[RPBE at r²SCAN's lattice] wurtzite gallium mononitride (space group P6₃mc, No. 186), oxygen substituting for nitrogen, charge state +1, C_3v symmetry: mean O–Ga distance (defect O to 4 Ga neighbours) = 2.033 Å